Computed values

According to r2SCAN meta-GGA, NiSi3P4 (space group I-42m) (at 300 K) has a 100 × F$_{cubic}$/F$_{harmonic}$ at classical thermal displacements of 15, a percentage contribution of four-phonon processes to the scattering of heat-carrying phonons of 4 and a percentage contribution of tunneling to thermal conductivity of 0.00.
According to r²SCAN + SOC, holes in PtSnSe4 (space group C2/m) (remark: The undoped crystal's own electrons and holes change the coefficient by 10 μV/K or more up to 10¹⁹ per cm³ at 900 K, and the second set's often at heavier doping and lower temperature too. Those values hang on the gap, and on giving electrons and holes the same relaxation time. r2SCAN usually makes a gap too narrow. HSE06 gives these bands a gap of 0.99 eV) has a thermoelectric power at 900 K and a carrier density of 1e+18 cm⁻³ of 170 μV K⁻¹, a thermoelectric power at 900 K and a carrier density of 1e+19 cm⁻³ of 357 μV K⁻¹, a thermoelectric power at 900 K and a carrier density of 1e+20 cm⁻³ of 203 μV K⁻¹ and a thermoelectric power at 900 K and a carrier density of 1e+21 cm⁻³ of 89 μV K⁻¹.
At the r²SCAN+rVV10 level, tetragonal Ag2MnAlSe4 (space group No. 82) (remark: without LO-TO splitting) shows a top zone-centre optical mode of 348 cm^-1.
At the HSE06 + SOC level, holes in YCuHfS4 (space group Imma) shows a maximum PF/τ at room temperature of 8.5 ×10¹⁰ W/(m K² s), a maximum PF/τ at 600 K of 27 ×10¹⁰ W/(m K² s) and a maximum PF/τ at 900 K of 45 ×10¹⁰ W/(m K² s).
According to HSE06 + SOC, free carriers (electrons) in Ca$_{2}$GeO$_{4}$ (space group Fddd) has a maximum PF/τ at room temperature of 2.7 ×10¹⁰ W/(m K² s), a maximum PF/τ at 600 K of 7.5 ×10¹⁰ W/(m K² s) and a maximum PF/τ at 900 K of 14 ×10¹⁰ W/(m K² s).
According to r²SCAN+rVV10, ordered Ba$_{0.25}$Sr$_{0.75}$Te (space group Pm$\bar{3}$m) has a highest lattice vibrational frequency of 160 cm^-1, a maximum longitudinal phonon frequency at the Gamma point of 160 cm^-1, a centroid of the phonon DOS of 92 cm^-1, a Debye temperature from the mean phonon frequency of 177 K, a largest gap in the phonon spectrum of 0 cm^-1 and a zero-point energy (ZPE) of 17.2 meV/atom.
At the r2SCAN meta-GGA level, hexagonal RbZnF3 (space group P63/mmc) (at 300 K) shows a phonon frequency below which 50% of the heat is carried of 46 cm^-1 and a phonon frequency below which 90% of the heat is carried of 146 cm^-1.
According to r²SCAN+U, MgVF$_{4}$ (space group Cmmm) has a highest lattice vibrational frequency of 606 cm^-1, a maximum longitudinal phonon frequency at the Gamma point of 606 cm^-1, a centroid of the phonon DOS of 306 cm^-1, a Debye temperature from the mean phonon frequency of 588 K, a largest gap in the phonon spectrum of 0 cm^-1 and a zero-point energy (ZPE) of 57.0 meV/atom.